Computed values

r²SCAN on HSE06 geometries gives the point defect $\mathrm{Rh_{Ti}}$ in tetragonal strontium titanate (charge 0, spin 1/2, about C1 symmetry, nucleus: Sr with 12 O at 2.64 to 2.88 Å, 3.36 Å from the atom with the most spin) (remark: some of the distortion may be the host's own) a C$_{Q}$(⁸⁷Sr) of -5.64 MHz and a spin-up minus spin-down electron count in the atom's Voronoi cell of 0.001 electrons.
HSE06 gives the $\mathrm{C_{O}}$-$\mathrm{Sr_{Hf}}$ complex in baddeleyite-type hafnium oxide (charge -1, spin 1/2, on the O site with 3 Hf at a mean 2.08 Å, about C1 symmetry, nucleus: Sr with 6 O at 2.27 to 2.48 Å, part of the defect, 2.86 Å from the atom with the most spin) a C$_{Q}$(⁸⁷Sr) of 70.1 MHz, a quadrupolar asymmetry parameter η$_{Q}$ of 0.34, a spin-up minus spin-down electron count in the atom's Voronoi cell of 0.003 electrons, an integrated s spin density inside the atomic PAW sphere of -0.001 electrons and a d-orbital spin population in the atom's PAW sphere of 0.001 electrons.